Simulation summary

We ran rev-vdW-DF2 on a single Fe adatom on fully H-passivated 4H-SiC(0001), one H on every outermost Si atom (including any reaction with the surface) (remark: the same calculation in r2SCAN+rVV10 missed its lab check; it reacts with the surface, and a lower structure may well be missing) and found that its binding energy against the free atom (positive if bound) is 2.07 eV. When a single In adatom on bare C54-TiSi2(001) (unreacted with the surface) is calculated with DFT-PBEsol (remark: the same calculation in r2SCAN+rVV10 missed its lab check; rests on an intact structure that is metastable against reacting with the surface; the thin slab distorts; the surface is metastable, as it has a lower form), the binding energy against the free atom (positive if bound) is 2.63 eV. We ran HSE06+D3(BJ)//r2SCAN+rVV10 on a single Ti adatom on α-cristobalite SiO2(101) with 2.4 OSiMe3 and 2.4 OH per nm² (unreacted with the surface) (remark: the same calculation in r2SCAN+rVV10 missed its lab check; may include a change of the surface itself; an atom lies within the surface) and found that its binding energy against the free atom (positive if bound) is 0.59 eV. We ran HSE06+D3(BJ)//r2SCAN+rVV10 on Co on Si(111) fully capped with CH3 (one per top Si atom), single-adatom limit (unreacted with the surface) (remark: the same calculation in r2SCAN+rVV10 missed its lab check; may include a change of the surface itself; an atom lies within the surface) and found that its binding energy against the free atom (positive if bound) is 2.28 eV. We ran HSE06+D3(BJ)//r2SCAN+rVV10 on a single W adatom on Ge(100)-(2×1), with one H on each dimer atom (including any reaction with the surface) (remark: the same calculation in r2SCAN+rVV10 missed its lab check; an atom lies within the surface; it reacts with the surface, and a lower structure may well be missing) and found that its binding energy against the free atom (positive if bound) is 5.25 eV.